1. baddeleyite-type HfO₂, Ru replacing Hf (Ru(Hf)), charge -1, spin 1/2, about C1 symmetry, nucleus: O with 1 Ru at 2.00 Å and 2 Hf at 2.04 to 2.06 Å, 2.0 Å from the atom with the most spin: DD-PBE0 on HSE06 geometries ¹⁷O isotropic hyperfine coupling constant 0.52 MHz, uniaxial hyperfine constant b of the oxygen-17 nucleus (A∥ = a + 2b) -4.91 MHz, C_Q(¹⁷O) -3.61 MHz, atomic spin population (Voronoi partitioning) 0.020 electrons